Simulation summary

Ag2AuCoO4 (space group Pm); GGA-PBEsol (remark: doubtful); unit cell dimension a: 3.683 angstrom
rhombohedral AlSiS (space group No. 166), at 2 GPa; r²SCAN+D3(BJ); unit cell dimension a: 3.660 angstrom; unit-cell parameter c: 31.62 angstrom; crystal density: 2.366 g/cm³; avg. NN distance r$_{NN}$: 2.307 angstrom; shortest S–neighbor distance in the first coordination shell: 2.320 angstrom; maximum first-shell bond length around sulfur: 2.320 angstrom
hexagonal LaCo$_3$Al$_2$ (space group No. 191); GGA-PBEsol; unit cell dimension a: 5.281 angstrom; unit-cell parameter c: 3.723 angstrom; crystal density: 6.827 g/cm³; avg. NN distance r$_{NN}$: 2.513 angstrom; avg. distance from Co to its 8 NNs: 2.523 angstrom
tetragonal ordered LiIn$_{0.5}$Ga$_{0.5}$Se$_2$ (space group No. 82), at 8 GPa; r²SCAN; unit cell dimension a: 5.576 angstrom; unit-cell parameter c: 10.94 angstrom; crystal density: 5.021 g/cm³; avg. NN distance r$_{NN}$: 2.375 angstrom; average distance from the Se site to its 4 nearest neighbors: 2.402 angstrom
orthorhombic ordered Ga$_{0.75}$Al$_{0.25}$P$_{0.25}$As$_{0.75}$ (space group No. 25); r²SCAN; unit cell dimension a: 3.975 angstrom; cell parameter along the b axis: 3.976 angstrom; unit-cell parameter c: 11.21 angstrom; crystal density: 4.609 g/cm³; avg. NN distance r$_{NN}$: 2.425 angstrom; shortest As–neighbor distance in the first coordination shell: 2.444 angstrom
orthorhombic HfTi$_2$Cr (space group No. 71); r²SCAN; unit cell dimension a: 3.139 angstrom; cell parameter along the b axis: 4.653 angstrom; unit-cell parameter c: 9.235 angstrom; crystal density: 8.031 g/cm³; avg. NN distance r$_{NN}$: 2.587 angstrom
tetragonal AgCu$_2$SbTe$_4$ (space group No. 121), -0.75% biaxial strain in the (110) plane; r²SCAN; unit cell dimension a: 6.217 angstrom; unit-cell parameter c: 12.13 angstrom; crystal density: 6.144 g/cm³; avg. NN distance r$_{NN}$: 2.617 angstrom; shortest Te–neighbor distance in the first coordination shell: 2.557 angstrom; maximum first-shell bond length around tellurium: 2.816 angstrom
Ga4NP2Sb (space group P3m1), -1% uniaxial strain along [1-100]; r²SCAN; unit cell dimension a: 3.782 angstrom; unit-cell parameter c: 12.68 angstrom; crystal density: 5.002 g/cm³; avg. NN distance r$_{NN}$: 2.236 angstrom; shortest N–neighbor distance in the first coordination shell: 1.947 angstrom; maximum first-shell bond length around nitrogen: 1.947 angstrom